Simulation summary

Compound  Case  Method  Remark  Mean F-Si ICOHP (added F bonded to 1 Si) [eV]  Mean F-Si bond order ICOBI (added F bonded to 1 Si)
initially bare 4H-SiC(11-20), after adsorbing 7.5 F per nm²  1.07 nm² cell  r2SCAN+rVV10  from a provisional projection  -8.88  0.68